{"formula": "α-cristobalite SiO2(101) with 4.9 single silanols per nm²", "case": "band of the symmetric Ru-C stretch of CH bonded to two C and Ru (one mode per cell) at the reacting site after the step O-H* + RuCp2 → O-Ru(C5H5)* + CpH, 1.6 nm² cell", "xc": "rev-vdW-DF2", "remark": "not checked against measurements; the product may have lower forms; less sure, as it couples to atoms that were held", "absolute IR intensity A per cell (E-field perpendicular to the surface) [km/mol]": 8.2}
{"formula": "otherwise hydrogen-saturated 2×1 silicon (001) surface", "case": "band of the scissor of BH2 bonded to Ge and Si (one mode per cell) at the reacting site after the step B2H6(g) → BH3* + BH3(g) (at the two atoms of one dimer (bare Si and bare Ge)), in-plane cell area of 2.4 nm²", "xc": "rev-vdW-DF2", "remark": "not checked against measurements; the product may have lower forms", "absolute IR intensity A per cell (E-field perpendicular to the surface) [km/mol]": 17}